First-principles data

At the HISS level, a vacant O site with 2 N occupying 2 adjacent O sites, near the amorphous HfO2/amorphous InGa3Zn2O8 interface (0.7 angstroms inside the InGa3Zn2O8 (amorphous) from interface 1) (remark: one site in one model; a metastable level in HSE06; the glass itself may hold the carrier; involves a charge at which two N have bonded as N2 or its anion; the defect moves or rebonds away from this site; a nearby site is lower; a lower state of another sort isn't counted; includes a wider rearrangement of the stack; the same calculation in HSE06 missed its lab check) shows a +6/+5 CTL referenced to the VBM of amorphous InGa3Zn2O8 of 3.38 eV.

According to TASK, Mo_Al near the a-Al2O3/a-InGa3Zn2O8 interface (0.0 Å from interface 1 in a-InGa3Zn2O8, coordinated by 5 O) (remark: one site in one model; the glass itself may hold the carrier) has a +3/+2 CTL referenced to the VBM of amorphous InGa3Zn2O8 of 0.52 eV.